compound & space group & method & remark & energy of formation [eV per atom] \\
\hline
monoclinic YSc$_{2}$InN$_{4}$ & #8 & DFT-LDA & doubtful: it includes the strain energy of another functional's geometry & -1.63 \\
rhombohedral La$_{3}$Cu$_{7}$Pd$_{2}$ & #166 & optB88-vdW & doubtful: it includes the strain energy of another functional's geometry & -0.28 \\